Computed values

With HSE06 on r2SCAN geometries, we obtain for an O atom (bonded to 3 Ga; 2.77 Å from the defect) at interstitial H (charge -1; as a hydroxyl; nearest metals Ga at 2.6 Å, Ga at 2.6 Å, In at 2.8 Å, Ga at 3.1 Å and Ga at 3.1 Å) in amorphous oxide of In and Ga in the atomic ratio 1:5 (remark: such values missed their lab check; a learned potential made the glass; metals trap two of the electrons, and in HSE06 such forms are almost never as stable as charge +1) a C_Q (e²qQ/h) of ¹⁷O of 4.94 MHz.
With RPBE//rev-vdW-DF2, we obtain for Ti(CH₃CH(CH₃)O)(NH₃)* on N–Ti-terminated TiN(100) (remark: the same calculation in rev-vdW-DF2 missed its lab check) a formation energy relative to Ti(s), CH₄(g), H₂O(g), NH₃(g) and H₂(g) of 2.45 eV.
Calculations on COOH(a) → CO₂(a) + H(a) on the (110) face of CsCl-prototype RuSi terminated by both Ru and Si with r2SCAN+rVV10//rev-vdW-DF2 (remark: not checked against measurements) yield an energy of reaction with all species adsorbed separately of 0.10 eV.
With DFT-r2SCAN, we obtain for an In atom (bonded to 6 O and 1 H; to 6 O without the defect; 2.27 Å from the defect) at an O vacancy holding one H (charge +1; as H on metal; the missing O was bonded to 2 In and 2 Ga; nearest metals In at 2.0 Å, Ga at 2.3 Å, In at 2.3 Å, Ga at 2.4 Å and In at 2.9 Å) in a-InGaZnO (In:Ga:Zn = 3:2:1) (remark: not checked against measurements; a learned potential made the glass; without the cell's charged background, about 0.2 eV higher per unit of positive charge; with the core hole its sign may differ) a ΔE_B(In 1s, initial state) with respect to the pristine-film In average of 0.65 eV and an initial-state ΔBE(In 1s) vs. the same atom without the defect of 0.49 eV.
With DFT-r2SCAN, we obtain for LiTaO3 (space group R3c) (LiNbO3-type structure, in shear on (01-12) along [01-1-1], other stresses relaxed) a Li-O bond length (most elongated bond of this type) under a shear strain of 0% of 2.034 angstrom, a Li-O bond length (most elongated bond of this type) under a shear strain of 1.4% of 2.051 angstrom, a Li-O bond length (most elongated bond of this type) under a shear strain of 3.5% of 2.076 angstrom, a Li-O bond length (most elongated bond of this type) under a shear strain of 7% of 2.119 angstrom, a Li-O bond length (most elongated bond of this type) under a shear strain of 10.5% of 2.163 angstrom and a Li-O bond length (most elongated bond of this type) under a shear strain of 12.2% of 2.190 angstrom.
With ωB97M-V/C-PCM//B3LYP-D4, we obtain for the SiH(SiH₃)₂–Br + HF reaction in water (Si–Br cleavage, cluster model of Si following a halogen etch) (microsolvated by 3 additional H2O, c(etchant) = 1 mol/L, direct path without an adduct) (remark: this method missed its lab check; the change with temperature is unreliable; rough, as its top isn't a saddle) a log10 of the Eyring rate constant per bond (s⁻¹) at 80 °C and 1 M etchant of 7.0.
With r2SCAN+rVV10, we obtain for the reaction SiCl4(g) → SiCl3* + Cl* (dissociative adsorption) at two neighbouring atoms of a step's edge (bare Si and bare Si) on otherwise H-covered 4H-SiC(000-1) with bilayer steps (2.62 nm² cell) (remark: a structure isn't fully relaxed; its electronic state is in doubt) a change in the transition-state energy on including ZPE, versus separated reactants of -0.01 eV, a zero-point vibrational contribution to ΔE_ads in the pre-reaction state of 0.01 eV and a zero-point vibrational contribution to the energy of reaction, with the separated reactants as the zero of energy and the product as the final state of 0.05 eV.
Calculations on monoclinic Bi₂Pd₂Ba (space group P2₁/m) (r2SCAN cell and atomic positions, with c > a > b) with DFT-r2SCAN (remark: without dispersion, so weakly bound layers or chains may lie too far apart) yield an average carrier speed at the Fermi level of 5.88 ×10⁵ m/s.